Computed values

[PBEsol+DMFT] intermetallic MnRu (space group P4/mmm, tetragonal): largest persistent d-electron local moment in the paramagnet = 1.388 μ_B, maximum instantaneous local moment of a d shell = 2.471 μ_B, QP mass enhancement = 2.533